Simulation summary

We ran r²SCAN on a free-standing 1.69 nm thick (111) film of HfN (Fm-3m) (13 atomic layers, both faces Hf-terminated, 300 K, current along [10-1], by projection on atomic spheres) (remark: magnetic here, unlike the bulk, perhaps spuriously; functionals differ widely on its moments) and found that its relative contribution of atomic layer 1 from the top (hafnium) to the ballistic conductance is 15.9 %, its relative contribution of atomic layer 2 from the top (nitrogen) to the ballistic conductance is 1.8 %, its relative contribution of atomic layer 3 from the top (hafnium) to the ballistic conductance is 5.4 %, its relative contribution of atomic layer 4 from the top (nitrogen) to the ballistic conductance is 2.3 %, its relative contribution of atomic layer 5 from the top (hafnium) to the ballistic conductance is 15.1 % and its relative contribution of atomic layer 6 from the top (nitrogen) to the ballistic conductance is 3.1 %.
We ran r²SCAN on a freestanding 3.11-nm-thick (110)-oriented thin film of CuAl2 (I4/mcm, no. 140) (atomic layers: 29, termination: Al on both faces, as-cut spacing to next Al layer: 1.35 Å, adsorbate: ordered O on top face, coverage: 4.9 atoms/nm², temperature: 300 K, transport direction: [001], projection: atomic spheres) and found that its fraction of the ballistic conductance carried by the adsorbed O atoms is 0.7 %, its relative contribution of atomic layer 1 from the top (aluminum) to the ballistic conductance is 2.0 %, its relative contribution of atomic layer 2 from the top (aluminum) to the ballistic conductance is 0.9 %, its relative contribution of atomic layer 3 from the top (copper) to the ballistic conductance is 6.9 %, its relative contribution of atomic layer 4 from the top (aluminum) to the ballistic conductance is 1.6 % and its relative contribution of atomic layer 5 from the top (aluminum) to the ballistic conductance is 3.1 %.
When a freestanding 0.66-nm-thick (101)-oriented thin film of Pt2Si (I4/mmm, no. 139) (6 atomic layers, Pt termination top and bottom, bulk-truncated d_12(Pt–Si) = 0.82 Å, 300 K, I ∥ [010], site-projected within atomic spheres) is calculated with r²SCAN, the relative contribution of atomic layer 1 from the top (platinum) to the ballistic conductance is 26.7 %, the relative contribution of atomic layer 2 from the top (silicon) to the ballistic conductance is 4.6 % and the relative contribution of atomic layer 3 from the top (platinum) to the ballistic conductance is 18.7 %.
When a free-standing 0.42 nm thick (111) film of OsSi (Pm-3m) (5 atomic layers, both faces Si-terminated, 300 K, current along [10-1], by projection on atomic spheres) is calculated with r²SCAN, the relative contribution of atomic layer 1 from the top (silicon) to the ballistic conductance is 6.4 %, the relative contribution of atomic layer 2 from the top (osmium) to the ballistic conductance is 40.8 % and the relative contribution of atomic layer 3 from the top (silicon) to the ballistic conductance is 5.6 %.
We ran r²SCAN on a freestanding 1.05-nm-thick (11-20)-oriented thin film of Pd2Al3 (P-3m1, no. 164) (5 atomic layers thick, [0001] transport at 300 K, states projected onto atom-centered spheres) and found that its layer-resolved ballistic conductance fraction (layer 1 from the top, mixed Al–Pd plane) is 22.6 %, its layer-resolved ballistic conductance fraction (layer 2 from the top, mixed Al–Pd plane) is 19.1 % and its layer-resolved ballistic conductance fraction (layer 3 from the top, mixed Al–Pd plane) is 16.7 %.